[HSE06 hybrid DFT] YBiMg2O6 (R3): electronic permittivity = 3.94, refractive index = 1.98, birefringence = 0.049, reflectance below the gap = 0.109, electronic polarisability = 14.4 Å³ per formula unit
[HSE06 hybrid DFT] NaO6OsY2 (P2_1/c, no. 14): electronic permittivity = 4.28, refractive index = 2.07, birefringence = 0.073, reflectance below the gap = 0.121, electronic polarisability = 15.3 Å³ per formula unit